First-principles data

Crystal  Symmetry  System  Theory  Result
ZnPb  Pm-3m  Mg_Zn defect, sublattice concentration 1/16  r²SCAN  unit-cell parameter a 3.618 Å; average distance from the dopant site to its 8 nearest neighbors 3.244 Å; per-atom volume change ΔV/V0 0.637 %
Zn2Ga3AlO8  R-3m  -  GGA-PBEsol  unit-cell parameter a 5.877 Å; c-axis lattice parameter 14.28 Å
TaMo3S5Se3  Pm  Cl_S defect (site 3 of 5), Cl doping level: 10%  PBE+D3(BJ)  unit-cell parameter a 5.595 Å; cell length b 3.230 Å; c-axis lattice parameter 12.31 Å; average distance from the dopant site to its 3 nearest neighbors 2.490 Å; per-atom volume change ΔV/V0 0.111 %
WTiO4  Imm2  -  GGA-PBEsol  unit-cell parameter a 3.997 Å; cell length b 6.561 Å; c-axis lattice parameter 7.315 Å
Si5C  I-4m2  As substituting for C, 1 in 5  r²SCAN  unit-cell parameter a 3.654 Å; c-axis lattice parameter 15.38 Å; average distance from the dopant site to its 4 nearest neighbors 2.493 Å; per-atom volume change ΔV/V0 4.004 %
TiTaSi4  F222  -  r²SCAN  unit-cell parameter a 4.787 Å; cell length b 8.300 Å; c-axis lattice parameter 8.588 Å; mass density 6.641 g/cm^3; mean nearest-neighbor separation 2.535 Å; shortest interatomic distance d_min 2.514 Å
CaFe2PAs  I4mm  -  GGA-PBE  unit-cell parameter a 3.898 Å; c-axis lattice parameter 10.23 Å; mass density 5.507 g/cm^3; mean nearest-neighbor separation 2.397 Å; shortest interatomic distance d_min 2.192 Å
Ga5BAs6  Pmm2  -  GGA-PBEsol  unit-cell parameter a 3.904 Å; cell length b 11.79 Å; c-axis lattice parameter 5.544 Å
Mg2SnPCl3  P4/mmm  -  GGA-PBE  unit-cell parameter a 5.446 Å; c-axis lattice parameter 5.599 Å
Zr3NbC4  R-3m  -  r²SCAN  unit-cell parameter a 3.287 Å; c-axis lattice parameter 32.26 Å
Ge2BiGaTe5  P3m1  -  r2SCAN+rVV10  unit-cell parameter a 4.160 Å; c-axis lattice parameter 17.45 Å
NaBiTe2  R3m  Mg_Na defect, Mg doping level: 12.5%  GGA-PBEsol  unit-cell parameter a 5.232 Å; c-axis lattice parameter 19.58 Å; average distance from the dopant site to its 4 nearest neighbors 2.809 Å; per-atom volume change ΔV/V0 -3.002 %
MgInAlO4  Imma  Si_In defect, sublattice concentration 1/4  r²SCAN  unit-cell parameter a 5.875 Å; cell length b 6.086 Å; c-axis lattice parameter 8.426 Å; average distance from the dopant site to its 6 nearest neighbors 1.817 Å; per-atom volume change ΔV/V0 -3.359 %
rhombohedral KNbO3  R3m  W substituting for Nb, 25% W  GGA-PBE  unit-cell parameter a 5.673 Å; c-axis lattice parameter 6.948 Å; average distance from the dopant site to its 3 nearest neighbors 1.957 Å; per-atom volume change ΔV/V0 -3.654 %
Ba2AlTaO6  P4/mmm  Cd_Al defect, sublattice concentration 1/4  GGA-PBE  unit-cell parameter a 4.027 Å; c-axis lattice parameter 8.708 Å; average distance from the dopant site to its 6 nearest neighbors 2.320 Å; per-atom volume change ΔV/V0 7.382 %
PbSb2Te4  -  Ag substituting for Pb in a sheet, 1 in 4  GGA-PBEsol  unit-cell parameter a 4.273 Å; thickness d from the bottommost to the topmost atom 11.08 Å; average distance from the dopant site to its 6 nearest neighbors 2.990 Å; areal strain based on area per atom -1.470 %
MgZnSnGeO6  R3  Cd_Mg defect, sublattice concentration 1/4  GGA-PBEsol  unit-cell parameter a 5.173 Å; c-axis lattice parameter 14.01 Å; average distance from the dopant site to its 6 nearest neighbors 2.261 Å; per-atom volume change ΔV/V0 2.392 %
Hg2SSe  P3m1  -  GGA-PBE  unit-cell parameter a 4.336 Å; c-axis lattice parameter 7.100 Å; mass density 7.358 g/cm^3; mean nearest-neighbor separation 2.630 Å; shortest interatomic distance d_min 2.603 Å
GeSi5  P-3m1  -  GGA-PBE  unit-cell parameter a 3.904 Å; c-axis lattice parameter 19.10 Å
GeSi2  P3m1  -  GGA-PBEsol  unit-cell parameter a 3.892 Å; c-axis lattice parameter 9.522 Å
InGaPAs  Cm  Te_As defect (next to 3 Ga and 1 In), Te doping level: 12.5%  GGA-PBE  unit-cell parameter a 13.82 Å; cell length b 4.174 Å; c-axis lattice parameter 7.219 Å; average distance from the dopant site to its 4 nearest neighbors 2.782 Å; per-atom volume change ΔV/V0 2.668 %
Al5PAs4  I-4m2  -  GGA-PBEsol  unit-cell parameter a 3.986 Å; c-axis lattice parameter 28.20 Å
Ru4IrCu3Al6  Amm2  Ga_Al defect (site 3 of 6), Ga doping level: 8.33%  r²SCAN  unit-cell parameter a 3.016 Å; cell length b 4.127 Å; c-axis lattice parameter 29.58 Å; average distance from the dopant site to its 14 nearest neighbors 2.759 Å; per-atom volume change ΔV/V0 0.153 %
La2C2IBr  Cm  -  PBE+D3(BJ)  unit-cell parameter a 7.484 Å; cell length b 4.082 Å; c-axis lattice parameter 10.35 Å; mass density 5.356 g/cm^3; mean nearest-neighbor separation 2.320 Å; lattice angle β of the conventional cell 94.01 °